Computed values

Crystal	Symmetry	System	Functional	Remark	Result
MgHg3S2Te2	R3m, no. 160	-	MACE-MPA-0 (machine-learned potential)	-	frequency of the lowest Γ-point optical mode (negative values denote imaginary frequencies) 20.73 cm^-1
TiCuZnAl	F-43m, no. 216	lattice fixed to that of TiPdZnAl	DFT-PBEsol	-	λe-ph 0.306; 300 K electron mean free path 6.231 nm
AuAlS2	P2/c, no. 13	-	N12	-	polycrystalline transverse sound velocity 2.400 km s⁻¹; θD from the mean sound velocity 304.2 K
RbPtO6I	P312, no. 149	(11-20) plane strained biaxially by -1.6%	DFT-PBEsol	-	total energy per atom referenced to zero strain 2.447 meV/atom; mean in-plane stress σ∥ (positive = tensile) -1.497 GPa
ReAgF6	R-3, no. 148	-	DFT-r2SCAN	-	frequency of the lowest Γ-point optical mode (negative values denote imaginary frequencies) -140.8 cm^-1
Ga3AlBi3N	Pmm2, no. 25	-	DFT-HSE06	-	formation energy per atom -0.02 eV per atom
hafnium lead carbide MAX phase	-	(0001) plane strained biaxially by +0.75%	DFT-r2SCAN	-	frequency of the lowest Γ-point optical mode (negative values denote imaginary frequencies) 45.11 cm^-1
Ta2InAl	I-4m2, no. 119	-	DFT-PBEsol	-	frequency of the lowest Γ-point optical mode (negative values denote imaginary frequencies) 92.08 cm^-1; phonon resistivity ρph perpendicular to c at room temperature 50.90 uOhm cm; phonon contribution to the c-axis resistivity at room temperature 22.05 uOhm cm; λe-ph 0.548; 300 K electron mean free path 4.044 nm
Sc5YN6	P2/m	-	DFT-PBEsol	-	formation energy per atom -2.00 eV per atom
B1 indium arsenide	-	-4.5% axial strain along [110] at fixed cross-section	DFT-PBEsol	-	average DOS within approximately ±0.2 eV of the Fermi level 0.526 states/eV per atom; mean Fermi speed 8.533 10⁵ m/s; uniaxial tensile stress (negative in compression) -6.313 GPa
L12 CrNi3	-	[001] axis strained uniaxially by +2%	MEAM (force field)	-	frequency of the lowest Γ-point optical mode (negative values denote imaginary frequencies) 184.0 cm^-1
BaSr2SiO5	Fmmm	-	DFT-r2SCAN	doubtful: the cell and its end members may not have kept one structure	ΔE_mix vs. I4/mcm Ba3SiO5 and I4/mcm Sr3SiO5 47.92 meV/atom
Ni5AuAg2	Fmm2, no. 42	-	MACE-MPA-0 (machine-learned potential)	-	V/N 13.6 Å3/atom
Pb4CdSTe4	R-3m, no. 166	[1-100] axis strained uniaxially by +3%	r²SCAN0+SOC	-	computed lowest direct bandgap 1.113 eV; total energy per atom referenced to zero strain 0.496 meV/atom; uniaxial tensile stress (negative in compression) 0.457 GPa
H4SnNBr3	R3	-	DFT-HSE06	-	a 7.789 Å; unit cell dimension c 12.16 Å; ρ 2.935 g cm⁻³; mean distance to the closest neighbouring atom 1.679 Å
Sn2SeTe	Pmmn, no. 59	-	vdW-DF3-opt1	doubtful: it includes the strain energy of another functional's geometry	formation energy per atom -0.38 eV per atom